Computed values

bare cubic TaN(100), distorted, surface N atom (bonded to 5 Ta, and to Ti of the adsorbate; 0.6 Å below the adsorbate-free surface's top heavy atom) beside intact adsorbed Ti(OiPr)4, coverage 0.65 per nm² by PBEsol ΔSCF on r2SCAN+rVV10 geometries (remark: its lab check passed, but had no case like this; the thin slab distorts; the surface is metastable, as it has a lower form; the slab is probably too thin, so it may be 0.4 eV off) -> N 1s binding energy (referenced to the Fermi level, calibrated to one measured line) 398.50 eV, N 1s relative binding energy (substrate line set to zero) -0.14 eV
amorphous Al2O3 with 7.2 OH per nm², N atom (in C16H41HfN4; bonded to H, 2 C and Hf) of reacted Hf(NEt2)4 (turned into C16H41HfN4 (with H from the slab, on O)), coverage 0.45 per nm² by PBEsol ΔSCF on r2SCAN+rVV10 geometries (remark: its lab check passed, but had no case like this; one small patch, and a learned potential made the glass; the surface is metastable, as it has a lower form; other products may be lower) -> BE(N 1s) relative to E_vac of the surface prior to adsorption (single-line experimental calibration) 404.27 eV